Formula & Case & Theory & Remark & IR band intensity per simulation cell (electric field along the surface normal) [km/mol] \\
\hline
SiO2(101) (α-cristobalite, 4.9 single silanols/nm²) & band of the O-H stretch of OH bonded to Hf and Si (one mode per cell) at the reacting site after the step Hf-O-H* + GaMe3 → Hf-O-GaMe2* + CH4 (earlier: HfCl4 binds at O-H and loses Cl as HCl, then H2O replaces the grafted group's Cl with OH, releasing HCl (three times)), slab model with a cell area of 1.6 nm² & r²SCAN+rVV10 & not checked against measurements; the product may have lower forms & 16 \\